We ran LDA on 3R-NbS2 (+3% uniaxial strain along [11-20]) (remark: doubtful: the average over energy may be far from the value at the Fermi level itself, and can even change the other way) and found that its density of states within about 0.2 eV of the Fermi level is 0.893 states/eV per atom. We ran PBEsol on Mg2RhIn (Cmcm) (+1.2% shear strain between [001] and [010]) and found that its density of states within about 0.2 eV of the Fermi level is 0.431 states/eV per atom, its energy relative to the unstrained cell is 0.348 meV/atom and its shear stress is 0.512 GPa.